Task: estimate the DFT (LDA) result for MgCd₂STe₂ (No. 44).
Answer: vt (polycrystal) 1.626 km/s and Debye characteristic temperature from elastic data 178.1 K

Q: What does DFT-PBE give for a free-standing 2D crystal of In₄TeSeS₂ (ΔL/L0 = +2% along the in-plane direction orthogonal to a shortest lattice vector, other dimensions clamped)?
A: The electron band mass is 0.20 m₀.